According to MACE-MPA-0 (machine-learned potential), manganese substituting for platinum in Ir2PtCu2Al3 (space group Cmm2, no. 35) (1-in-4 replacement) has a substitutional energy of 0.23 eV.